Calculated properties

compound, case, theory, remark, isotropic ⁶⁷Zn hyperfine coupling [MHz], principal ⁶⁷Zn hyperfine value (smallest in size) [MHz], principal ⁶⁷Zn hyperfine value (middle in size) [MHz], principal ⁶⁷Zn hyperfine value (largest in size) [MHz]
low-density a-InGaZnO4 (ρ = 5.53 g/cm³), "Zn atom (neighbours O at 1.88, 1.95, 2.05 and 2.12 Å; nearest metal In at 2.96 Å; 2.42 Å from the defect) at an O vacancy (charge +1; the missing O was bonded to 2 In and 2 Zn; nearest metals In at 1.9 Å, In at 2.2 Å, Zn at 2.4 Å, Zn at 3.1 Å and Zn at 3.6 Å)", r2SCAN, not checked against measurements; a learned potential made the glass; the isotropic part lacks core polarization; this form is never the stable one in HSE06, 27.3, 25.0, 26.2, 30.7